Simulation summary

Pt2AuCu (space group R-3m), (11-20) surface, 12.4 Å film by r2SCAN+D3(BJ) => WF 5.1 eV